Simulation summary

Compound & Case & Method & Remark & Equilibrium trap charge state with the Fermi level at E$_v$ of GaN [e] & q (E$_F$ at GaN CBM) [e] \\
\hline
N vacancy plus F close to the interface between HfO$_2$ and the (0001) face of GaN & HfO$_2$/GaN interface 1, gallium-polar (0001) orientation of the GaN, 1.5 Å into the GaN & TASK & one site in one model; shallow levels aren't counted; includes a wider rearrangement of the stack; its depth differs with its charge & 2 & 0.00 \\